Calculations on W replacing Hf in HfTi3N4 (space group R-3m) (substitution level 1/4) with r2SCAN yield a density of states within about 0.4 eV of the Fermi level of 0.373 states/eV per atom. Measurements on PtNi3 (Pm-3m) find a saturation moment per atom of 0.38 μB (Cu3Au type (L1_2), ordered, annealed, ordered; extrapolated to 0 K). With LDA, we obtain for L12 PtNi3 (space group Pm-3m) a magnetic moment of 0.6 μB per atom. Calculations on the (001) surface of zabuyelite (Li2CO3) (space group C2/c) (5.8 Å film) with r2SCAN yield an ionization energy of 6.3 eV. With PBE, we obtain for WCrSi4 (space group Cmmm) a formation energy of -0.3 eV per atom. With r2SCAN, we obtain for the (110) zinc-blende GaSb surface (8.6 Å thin film) a surface energy of 0.6 J/m². With PBEsol, we obtain for RhCo (space group P-6m2) a magnetic moment of 1.2 μB per atom. With HSE03, we obtain for W4SeTe7 (space group Pm) a computed widest gap near the Fermi level of 1.046 eV and a computed gap between filled and empty levels of 1.046 eV. Calculations on NiCo2S4 (space group I4_1/amd) with PBEsol yield a density of states within about 0.4 eV of the Fermi level of 0.522 states/eV per atom. With PBEsol, we obtain for the (11-20) Ga3AlPAs3 surface (space group R3m) (4.0 Å thin film) an electron affinity of 3.8 eV. With PBE+D4, we obtain for Te replacing Cl (next to 4 Br, 2 Cl, 4 Cs and 4 Rb) in Cs2Rb2Cl3Br (space group Pmm2) (doped with 8.33% tellurium and biaxially strained by +0.8% in the (100) plane (tetragonal {110})) a net spin moment of the cell of 1 μB and a largest spin moment on one atom of 0.913 μB. With PBE, we obtain for a (001) film of NiGe (ca. 9 Å thick) (remark: doubtful) a density of states within about 0.2 eV of the Fermi level of 0.480 states/eV per atom. With PBE, we obtain for GaAlWO6 (space group P-42_1m) a lattice constant a of 4.588 Å, a lattice constant c of 8.854 Å, a density of 6.711 g/cm³, a mean distance to the nearest neighbour of 1.919 Å and a shortest distance between two atoms of 1.887 Å. With PBEsol, we obtain for Ga2Cu (space group Fm-3m) a computed band gap of 0.0 eV. With PBE+D3, we obtain for SnSi5C3Ge3 (space group Cm) a density of states within about 0.4 eV of the Fermi level of 0.116 states/eV per atom. With PBEsol, we obtain for Si substituting for P (next to 4 Al) in InAl5P2As4 (space group Pmm2) (1 in 4) a lattice constant a of 4.002 Å, a lattice constant b of 4.042 Å, a lattice constant c of 17.12 Å, a mean distance from the doped site to its 4 nearest neighbours of 2.436 Å and a change in volume per atom of 1.098 %. With PBE, we obtain for a neutral Au-site vacancy in AuCu3 (space group P-6m2) (supercell of 36 atoms) a density of states within about 0.4 eV of the Fermi level of 0.298 states/eV per atom. Calculations on a neutral Ge-site vacancy (site 6 of 6) in Ge2SeTe (space group P3m1) (36-atom supercell, referenced to the pure elements) with PBEsol yield a formation energy of 0.5 eV. With rVV10, we obtain for Cu replacing Sn in SnPb3O4 (space group I4mm) (substitution level 1/4) a lattice constant a of 5.688 Å, a lattice constant c of 9.934 Å, a mean distance from the doped site to its 4 nearest neighbours of 1.973 Å and a change in volume per atom of -0.837 %. Calculations on a sheet of MoSTe (space group R3m) (2 layers) with SevenNet-l3i5+D3(BJ) (machine-learned potential) yield a cleavage energy of 0.6 J/m². With r2SCAN, we obtain for SnWO5 (space group Pmc2_1) a volume of 13 Å³ per atom. With optB88-vdW, we obtain for the (010) MnP-type PdGe surface (5.3 Å thin film) (remark: doubtful: it includes the strain energy of another functional's geometry) a surface energy of 1.3 J/m². Calculations on Al4MgZnO8 (space group F-43m) with rigid-ion Morse (force field) yield a shear modulus (Hill average) of 83.64 GPa, a Young's modulus (Hill average) of 222.6 GPa, a highest zone-centre vibration of the computed cell of 951.5 cm⁻¹, an energy of mixing from Al2ZnO4 and Al2MgO4 in the Fd-3m structure of 0.031 meV/atom, a Poisson's ratio (Hill average) of 0.331 and a longitudinal speed of sound in a polycrystal of 8.946 km/s. Calculations on the (010) AlGa2B3N6 surface (space group Cm) (4.3 Å thin film) with HSE03 yield a computed band gap of 1.7 eV. Calculations on a neutral Se interstitial in W4Se5Te3 (space group Cm) (24-atom cell) with rVV10 (remark: doubtful: the cells may differ in a second way, such as a distortion that only some of them made, so their differences needn't come from the stated change) yield a largest shift of a host atom of 1.073 Å.